Simulation summary

| compound | space group | method | volume per atom [Å^3/atom] |
|---|---|---|---|
| monoclinic ordered Rb0.5Na1.5Ga2Se3 | C2/m | r2SCAN+rVV10 | 25.4 |
| cubic Co2MgTi | Fm-3m | DFT-r2SCAN | 13.2 |
| Ca3AuAl3Sn2 | P-62m | DFT-r2SCAN | 23.0 |
| tetragonal Au2Cu2Mg2ScZr | P-4m2 | DFT-r2SCAN | 17.4 |
| KCeZnSe3 | Cmcm | r2SCAN+rVV10 | 28.5 |
| monoclinic Br6KNp2 | C2/m | r2SCAN+rVV10 | 37.1 |
| orthorhombic Ag5Pd6Zn | Cmmm | DFT-r2SCAN | 15.7 |
| Tl3Pr2PmS6 | C2/m | r2SCAN+rVV10 | 27.8 |